HfNb$_2$Ti$_3$C$_6$ (No. 12) was studied in DFT-LDA, where its near-Fermi-level density of states (DOS, window half-width ≈ 0.4 eV) equals 0.280 states/eV per atom.
In$_3$GaAsPSb$_2$ (No. 38) was studied in HSE, where its average volume per atom equals 29 Å³ per atom.
Pd6Ni2AgSn3 (C2/m) was studied in vdW-DF-C09 (remark: doubtful: it includes the strain energy of another functional's geometry), where its alloy formation enthalpy from the P4/mmm parent compounds Pd$_2$NiSn and Pd$_2$AgSn equals 6.239 meV atom⁻¹.
K2Cu3Se4O12 (P-1) was studied in HSE, where its calculated energy gap between occupied and unoccupied states equals 3.264 eV and its largest single-site spin moment (m$_{max}$) equals 0.784 Bohr magnetons.